DFT results

Compound  Symmetry  Case  Theory  Remark  Result
Co3PtPd2  -  (100) film, about 11 Å thick (on the ordered crystal's own axes), with Ni for the outermost Pd  DFT-PBEsol  -  density of states within about 0.2 eV of the Fermi energy 1.186 states/eV per atom; spin polarization P close to the Fermi level -72.45 %; largest on-site spin moment 1.940 μ_B
CaTl$_{3}$(111)  Pm$\bar{3}$m  16.5 Å film  r2SCAN+SOC  -  WF 3.57 eV
Ta$_{6}$CrGa  Pm$\bar{3}$  -  DFT-r2SCAN  -  density ρ 14.69 g cm⁻³; average nearest-neighbor distance 2.622 Å; cell length a 5.149 Å; Ta–neighbour distance averaged over the 14 closest atoms 2.992 Å
Ti$_{5}$Ni$_{6}$Al  Immm  -  DFT-PBEsol  -  formation energy from the elements -0.44 eV atom⁻¹
W$_{3}$Se$_{2}$  I4/mmm  -  rev-vdW-DF2  -  density of states within about 0.4 eV of the Fermi energy 0.756 states/eV per atom
δ-Pd$_{2}$Al$_{3}$  -  Ta atom occupying an Al lattice site (6-fold site), 1 in 27  PET-OMat-S (machine-learned potential)  -  substitution energy E$_{sub}$ 2.38 eV
ZrSn$_{3}$S$_{7}$Se  P1  -  rVV10  -  computed electronic gap between occupied and empty levels 0.048 eV
Ag$_{2}$FeSnSe$_{2}$S$_{2}$  Pc  -  PET-OMat-S (machine-learned potential)  not the ground state  v$_{t}$ (polycrystal) 1.664 km/s; elastic Debye temperature θ$_{D}$ 191.2 K